First-principles data

monoclinic HfO2(001) after fluorination, with 7.6 F atoms/nm² in bridge sites, Cl atom (bonded to Cl, and to Hf of the surface) of intact adsorbed Cl2, adsorbed at an areal density of 0.95/nm²
functional: HSE06 ΔSCF on r2SCAN+rVV10 geometries
remark: not checked against measurements; one of several forms of this termination; the surface is metastable, as it has a lower form; less sure, as electrons probably drifted into a level that the hole pulls down
Cl 2p3/2 BE shift (reference: Cl attached to Cl in Cl2 vapor): -0.76 eV